First-principles data

A neutral N-on-Cl antisite in H6CoN2Cl2 (space group Imma) (44-atom cell) was studied in hybrid DFT (HSE06) (remark: doubtful), where its net spin moment of the cell equals 4 μB.

Within hybrid DFT (HSE06), an arsenic substitutional on selenium (As_Se) (site 2 of 3) in TiMoSe3Te (space group P3m1) (1 out of 12) is found to have a density of states within about 0.4 eV of the Fermi level of 0.293 states/eV per atom.

Neutral antisite silicon on the tin sublattice (Si_Sn) (site 1 of 3) in Sn3Si4Ge7 (space group Imm2) (supercell size: 28 atoms) was studied in r²SCAN0, where its calculated widest gap near the Fermi level equals 1.403 eV and its calculated gap between filled and empty levels equals 1.403 eV.

The (10-11) surface of Hf6Zn7 (space group R-3m) (13.3 Å film) was studied in SevenNet-0 (machine-learned potential), where its surface energy equals 1.61 J/m2.

Within DFT (r2SCAN), In2GaP2As(010) surface (space group Cm) (thickness t = 10.2 Å) is found to have a calculated smallest direct gap of 1.455 eV.

La3CeCo2Ni2N2 (space group Fmmm) was studied in DFT (PBEsol), where its formation energy equals -0.58 eV/atom.

Within DFT (r2SCAN), CaMg8Rh4 (space group C2/m) is found to have a density of states within about 0.4 eV of the Fermi level of 0.490 states/eV per atom.

An antimony substitutional on cadmium (Sb_Cd) (site 4 of 4) in Cd4Zn3Te7 (space group Imm2) (1 out of 8) was studied in r²SCAN+D3(BJ), where its net spin moment of the cell equals 1 μB and its largest spin moment on one atom equals 0.367 μB.

Within DFT-LDA, a nanosheet of ZrSn3S7Se (space group Pm) (1-layer-thick film) (remark: doubtful: it includes the strain energy of another functional's geometry) is found to have a formation energy of -0.68 eV/atom.

MgCoGa2(010) surface (space group P2_1/c) (thickness t = 10.7 Å) was studied in HISS, where its work function equals 4.57 eV.

Within DFT (r2SCAN), neutral antisite copper on the astatine sublattice (Cu_At) in Sr2CuO2At (space group R-3m) (42-site supercell, all Δμ = 0 relative to the elemental phases) is found to have a formation energy of 4.33 eV.

Within DFT (PBEsol), a neutral vacant titanium site (Va_Ti) (site 2 of 3) in Ti3TaAl8 (space group Amm2) (36-site supercell, all Δμ = 0 relative to the elemental phases) is found to have a formation energy of 2.20 eV.

Within DFT (r2SCAN), a neutral vacant platinum site (Va_Pt) (next to 4 Pt and 8 V) in V3Pt4Ni (space group Pmmm) (supercell size: 32 atoms) is found to have a mean outward shift of the defect site's first shell of neighbours of -0.071 Å and a largest shift of a host atom of 0.100 Å.

Rb2PdF3Br(110) surface (space group Amm2) (thickness t = 9.0 Å) was studied in vdW-DF-C09 (remark: doubtful: it includes the strain energy of another functional's geometry), where its surface energy equals 0.41 J/m2.

Rh5Pt(110) surface (space group P4/mmm) (thickness t = 7.6 Å) was studied in DFT (r2SCAN), where its work function equals 5.24 eV.

Within DFT (PBEsol), a neutral vacant iron site (Va_Fe) (site 2 of 2) in LaFe2Si (space group R3m) (32-site supercell, all Δμ = 0 relative to the elemental phases) is found to have a formation energy of 1.90 eV.

A neutral Ge vacancy in SnGe3Te4 (space group R3m) (32-atom cell, from the pure elements) was studied in hybrid DFT (HSE06) (remark: doubtful: it includes the strain energy of another functional's geometry), where its formation energy equals 0.54 eV.

A (010)-oriented film of Zr2ZnAl (slab thickness of about 8 Å, indexed in the ordered cell, Al atoms nearest the surface replaced with Sn) was studied in DFT (PBEsol), where its density of states within about 0.2 eV of the Fermi level equals 1.200 states/eV per atom.

Within r²SCAN+D3(BJ), a germanium substitutional on arsenic (Ge_As) in ordered GaP0.75As0.25 (space group P222_1) (1 out of 4) (remark: doubtful: it includes the strain energy of another functional's geometry) is found to have a substitution energy of 1.57 eV.

Within hybrid DFT (HSE06), a carbon substitutional on silicon (C_Si) in Ge5Si (space group R32) (1 out of 8) is found to have a calculated widest gap near the Fermi level of 0.480 eV and a calculated gap between filled and empty levels of 0.480 eV.

Gd3Pd3Cd2Sn (space group Amm2) was studied in PET-OMat-S (machine-learned potential), where its shear modulus (Hill average) equals 24.59 GPa, its Young's modulus (Hill average) equals 66.69 GPa, its highest zone-centre vibration of the computed cell equals 157.9 cm⁻¹, its energy of mixing from GdPdSn and GdPdCd in the P-62m structure equals 4.249 meV/atom, its Poisson's ratio (Hill average) equals 0.356 and its longitudinal speed of sound in a polycrystal equals 3.450 km/s.

Within PET-OMAD-S+D3(BJ) (machine-learned potential), a neutral Cd interstitial in MgCd2HgTe4 (space group I-42m) (40-atom cell, from the pure elements) is found to have a formation energy of 1.28 eV.

Within hybrid DFT (HSE06), Ir2PdSn4(10-11) surface (space group R-3m) (thickness t = 7.2 Å) is found to have a density of states within about 0.2 eV of the Fermi level of 0.392 states/eV per atom.

Within DFT (r2SCAN), Mg4MnCd3S4Te4 (space group Cm) is found to have a formation energy of -1.01 eV/atom.